Calculated properties

formula; space group; functional; remark; average energy of a set of vacancies [eV]
Ni7Ge3; C2/m, no. 12; DFT (r2SCAN); -; 0.54
Fe4Co5; I4/mmm; DFT (r2SCAN); -; 1.99
RhPd7; Fm-3m, no. 225; DFT (r2SCAN); -; 1.12
NiBi3; Im-3, no. 204; r2SCAN+rVV10; -; 1.28
Ni3Cu2Al; P4mm, no. 99; DFT (r2SCAN); -; 1.47
ordered NiGe0.75Si0.25; P2_1/m, no. 11; DFT (r2SCAN); -; 1.16
Ni5Ge2; P6_3cm, no. 185; DFT (r2SCAN); -; 0.78
AuSb; Pmma, no. 51; r2SCAN+rVV10; relaxed again into space group Cmmm; 0.93